Computed values

compound & space group & functional & result \\
\hline
KNa2TiF6 & P1 & r2SCAN+U & magnetisation 0.079 T \\
CaMg30HfO32 & P4/mmm & r2SCAN & nearest neighbours (Mg–O) 2.02 Å; nearest neighbours (Hf–O) 2.09 Å; nearest neighbours (Ca–O) 2.17 Å \\
Au3In2Si & Cmcm & r2SCAN & resistivity times mean free path along worst axis 17.7 ×10⁻¹⁶ Ω m² \\
Ag-Zn-Al compound Ag2Zn2Al3 & C2/m & r2SCAN & colour CIELAB (L*) 90; colour CIELAB (a*) -1; colour CIELAB (b*) -1; colour CIELAB (C*) 2 \\
Ba10Ge7O3 & P-6m2 & r2SCAN & wavelength (dip in reflectance) 720 nm; reflectance (dip in reflectance) 25 % \\
lanthanum iridium oxide (La2IrO5) & I4/m & r2SCAN & sizes of spin moments (with spin-orbit coupling, Ir) 0.86 μB \\
lithium bismuth palladium oxide (Li8Bi2PdO10) & C2/m & r2SCAN & distance to the next valence band 0.04 eV \\
copper tantalum vanadium telluride (Cu6TaVTe8) & P-4m2 & r2SCAN+rVV10 & bulk over shear modulus 1.60; longitudinal sound speed 3.22 km/s; transverse sound speed 1.88 km/s; mean sound speed 2.08 km/s; Debye temperature 211 K; minimum lattice thermal conductivity 0.45 W/(m K) \\
La-Pt-Ga-Al compound LaPt4Ga2Al & R-3m & r2SCAN & reflectance (450 nm) 48 %; reflectance (550 nm) 62 %; reflectance (633 nm) 66 %; reflectance (650 nm) 66 % \\
barium zinc tin germanide (Ba2Zn4SnGe3) & P-4m2 & r2SCAN & permittivity at 633 nm (ε1) 9.0; permittivity at 633 nm (ε2) 20 \\
Ti3Pd3GeSi2 & P-62m & r2SCAN & nearest neighbours (Pd–Si) 2.40 Å; nearest neighbours (Pd–Ge) 2.54 Å; nearest neighbours (Ti–Ge) 2.69 Å \\
Mg6Pt2Au & Immm & r2SCAN & width of hyperbolic range 0.00 eV; mean interband ε2 from 800 to 2500 nm 26 \\
CsPTeO5 & P-1 & r2SCAN & hole mass (at 9° from a) 1.6 m_e; hole mass (at 15° from c) 3.6 m_e; hole mass (normal to the ac plane) 17 m_e \\
sodium lithium tantalum selenide (Na2LiTaSe4) & P-42m & r2SCAN+rVV10 & nearest neighbours (Ta–Se) 2.40 Å; nearest neighbours (Li–Se) 2.58 Å; nearest neighbours (Na–Se) 2.92 Å \\
Ca3Ni4Si4 & I-43m & r2SCAN & absorption of a small sphere in water (400 to 700 nm) 19 μm²/μm³; absorption of a small sphere in water (700 to 1350 nm) 5.4 μm²/μm³ \\
francium iron sulfide (Fr2FeS2) & Ibam & r2SCAN+rVV10 shifted to the HSE06 gap & refractive index at 589 nm (along a) 2.09; refractive index at 589 nm (along b) 2.08; refractive index at 589 nm (along c) 2.72 \\